formula  case  theory  remark  quadrupole coupling C_Q of ¹⁷O [MHz]
amorphous InGaZnO4  O atom (bonded to 1 Ga and 2 Zn; to 1 In, 1 Ga and 2 Zn without the defect; 3.03 Å from the defect) at interstitial H (charge -1; as H on metal; nearest metals Zn at 1.7 Å, Zn at 1.7 Å, Ga at 2.2 Å, In at 2.8 Å and In at 3.0 Å)  HSE06 on r²SCAN geometries  such values missed their lab check; a learned potential made the glass; usually not the lowest form at this charge; the sign means little, as η is near 1  3.52